Calculated properties

Within DFT-PBEsol, NiFe2Ru (space group P4/mmm, No. 123) is found to have a formation enthalpy of 0.16 eV atom⁻¹. A sheet of ScAlSe3 (space group P3m1) (1 layer) was studied in DFT (LDA) (remark: doubtful), where its valence band maximum below the vacuum level equals 4.46 eV. Al2GaAs2P (0 1 0) (space group Cm, No. 8) (8.0 Å film) was studied in MS2, where its valence band maximum below the vacuum level equals 5.65 eV. The (100) surface of NbAs2 (space group C2/m) (4.1 Å film) was studied in PET-OMAD-S+D3(BJ) (machine-learned potential), where its γ_surf equals 1.73 J m⁻². Within WC, SiGe5C6 (space group P31m, No. 157) is found to have an electron effective mass m* of 0.43 m0. Cu substituting for Hf in HfO2 (space group Pca21) (1 in 8) was studied in DFT-r2SCAN (remark: doubtful: it includes the strain energy of another functional's geometry), where its ΔE_sub equals 12.04 eV. Within DFT-PBEsol, gamma-CuTi (1 0 0) (space group P4/nmm, No. 129) (4.7 Å film) is found to have an electronic density of states near the Fermi level (within about 0.2 eV) of 1.144 states/eV per atom. The (11-20) surface of δ-WN (space group P-6m2) (8.6 Å film) was studied in DFT-PBE, where its γ_surf equals 1.65 J m⁻². LiGdSe2 (space group R-3m) was studied in DFT-PBEsol, where its a-axis length equals 4.056 angstrom and its lattice parameter c equals 19.11 angstrom. Within optB88-vdW, Ag3In (space group I4/mmm, No. 139) is found to have a theoretical bandgap of 0.00 eV. Within DFT-PBEsol, Ga6P5N (space group Cm, No. 8) (remark: doubtful: the gap is so narrow that the bands may be crossed or inverted) is found to have a theoretical bandgap of 0.04 eV. Neutral antisite Si on the Ge sublattice in Mg2GeSiO6 (space group R3, No. 146) (40-atom cell, from the pure elements) was studied in DFT-PBE, where its ΔE_f equals -2.86 eV. Within DFT (LDA), a neutral missing N atom (site 4 of 8) in SiGe5N8 (space group Pm, No. 6) (28-atom cell) (remark: doubtful: the moment doesn't fit the electron count, so bands are partly filled on this k-mesh) is found to have a total magnetic moment per cell of 0.513 Bohr magnetons and a highest spin moment of any atom of 0.082 Bohr magnetons. A neutral missing N atom in Ge2SiN4 (space group I-42d, No. 122) (28-atom cell) was studied in DFT-PBEsol (remark: doubtful), where its total magnetic moment per cell equals 0.481 Bohr magnetons and its highest spin moment of any atom equals 0.037 Bohr magnetons. AuS (10-10) (space group P63mc, No. 186) (6.6 Å film) was studied in DFT-PBEsol, where its γ_surf equals 0.24 J m⁻². MnFe2 (0001) (space group P-3m1, No. 164) (17.9 Å film) was studied in DFT-PBEsol (remark: not the ground state; doubtful), where its total magnetic moment per atom equals 0.42 μ_B/atom. Within PET-OMAD-S (machine-learned potential), Ba3Sr (space group Fm-3m) is found to have a VRH shear modulus G of 5.30 GPa, an E_Hill of 13.29 GPa, an alloy formation energy referenced to the Im-3m phases of barium and strontium of 1.030 meV atom⁻¹, a ν_VRH of 0.254, a longitudinal wave speed c_L in a polycrystal of 2.088 km/s and a v_t (polycrystal) of 1.199 km/s. Within DFT-PBE, Sn3Ge2 (1 0 0) (space group P4/mbm, No. 127) (8.0 Å film) is found to have an electronic density of states near the Fermi level (within about 0.2 eV) of 0.429 states/eV per atom. Within DFT-r2SCAN, PtNa2H6 (1 1 0) (space group Fm-3m, No. 225) (5.1 Å film) is found to have a γ_surf of 0.30 J m⁻². Within revPBE, ZrZnO3 (11-20) (space group R3c, No. 161) (5.3 Å film) is found to have an electron affinity χ of 2.89 eV. Within DFT-r2SCAN, PbSbAsO6 (space group P312, No. 149) is found to have an electron effective mass m* of 0.38 m0. Within MACE-MPA-0+D3(BJ) (machine-learned potential), the (11-20) surface of Cd2PCl (space group P3m1) (6.5 Å film) is found to have a γ_surf of 0.33 J m⁻². Within DFT-r2SCAN, InSc5N6 (1 0 0) (space group C2/m, No. 12) (14.3 Å film) is found to have a valence band maximum below the vacuum level of 3.54 eV. The (010) surface of Mg3Zn2O5 (space group Immm) (8.5 Å film) was studied in HSE06@PBE, where its theoretical direct band gap equals 4.202 eV. Within PBE+D3(BJ), Al5P4As (1 0 0) (space group I-4, No. 82) (8.7 Å film) (remark: doubtful: it includes the strain energy of another functional's geometry) is found to have a γ_surf of 1.67 J m⁻². Within r2SCAN+rVV10, neutral antisite Au on the Fe sublattice (next to 8 Fe and 4 Pt) in AuPtFe6 (space group P4/mmm, No. 123) (32-atom cell, from the pure elements) (remark: doubtful: it includes the strain energy of another functional's geometry) is found to have a ΔE_f of 0.38 eV. NbTa3O8 (space group P4/mmm) was studied in DFT-PBE, where its a-axis length equals 3.541 angstrom and its lattice parameter c equals 10.03 angstrom. A neutral H interstitial defect in Ti2CSn MAX phase (space group P63/mmc, No. 194) (32-atom cell) was studied in DFT-PBE, where its electronic density of states near the Fermi level (within about 0.4 eV) equals 0.472 states/eV per atom. Within PET-OMAD-S (machine-learned potential), Pd2ScNa (space group P4/mmm, No. 123) is found to have a bulk elastic modulus of 49 GPa. Within DFT-PBEsol, Sb replacing Si in ZnCdSiO4 (space group I212121, No. 24) (1 in 4) is found to have an a-axis length of 6.852 angstrom, a lattice parameter b of 7.251 angstrom, a lattice parameter c of 7.424 angstrom, an avg. dopant–NN distance (4 neighbors) of 1.959 angstrom and an atomic volume change ΔΩ/Ω_0 of 5.074 %. Within DFT-PBE, Hf2SnSr3O9 (space group Cmmm, No. 65) is found to have an atomic volume of 14.1 Å³ per atom. Within DFT-r2SCAN, a neutral Ru vacancy in RuRhAgAl (space group F-43m) (32-atom cell) is found to have an average outward relaxation of the first-neighbor shell around the defect of -0.105 angstrom and a maximum atomic displacement in the host lattice of 0.265 angstrom.